Simulation summary

## adsorbed Ag cluster of size n = 6 on Si(111) whose top Si atoms each carry one H, lowest-energy geometry found, no chemical reaction with the support
r2SCAN+rVV10 results
remark: this method missed its lab check; a larger cell may hold a lower, longer shape; rests on an intact structure that is metastable against reacting with the surface
binding energy per atom against isolated adatoms (positive if bound): 1.21 eV
energy to detach one atom as an isolated adatom: 2.00 eV
energy per atom relative to the bulk metal: 1.33 eV
binding energy per atom against free atoms (positive if bound): 1.84 eV
energy to split into adsorbed clusters of 4 and 2 atoms: 2.11 eV
energy to split into adsorbed clusters of 3 and 3 atoms: 2.34 eV